DFT results

formula; symmetry; case; theory; remark; result
tetragonal Al6Ni3Co2Ru; I4mm, no. 107; neutral Co-on-Ni antisite (site 3 of 3), calculated in a cell of 24 atoms; DFT (PBEsol); -; "N(E) within ~0.4 eV of E_F 0.503 states/eV per atom; near-E_F spin polarization 2.61 %; net spin magnetization integrated over the cell 1.073 Bohr magnetons; largest on-site spin moment 0.258 Bohr magnetons"
triclinic ordered Hf0.5Ti0.5NiSi4; P1, no. 1; neutral Si vacancy (site 1 of 8), calculated in a cell of 36 atoms; r2SCAN meta-GGA; doubtful: a label or description may not fit the structure that was computed; mean outward NN displacement Δr around the defect -0.792 Å
orthorhombic GaTi3 (100) surface; Pmmn, no. 59; d_slab = 4.6 Å; HISS; -; N(E) within ~0.2 eV of E_F 1.123 states/eV per atom
Mn4GeS8; F-43m; (001) surface, 13.9 Å film; DFT-LDA; -; vacuum work function 4.97 eV
tetragonal ordered HgS0.5Te0.5; I-42d, no. 122; I at the S position, substituted fraction x = 1/8; r2SCAN+D3(BJ)-ATM; -; substitution energy 0.10 eV
tetragonal Ni2PtCo2 (110) surface; I4/mmm, no. 139; d_slab = 3.6 Å; r2SCAN meta-GGA; -; specific surface energy 2.28 J m-2
orthorhombic ordered PbZr0.5Ti0.5O3; Pmm2, no. 25; F at the O position (next to 2 Ti), x_F = 8.33%; r2SCAN meta-GGA; doubtful: the cells may differ in a second way, such as a distortion that only some of them made, so their differences needn't come from the stated change; average of the 2 shortest interatomic distances from the doping site 2.294 Å
monoclinic RhRuLaSiP; C2, no. 5; -; SOGGA; -; volume per atom 16.5 Å^3/atom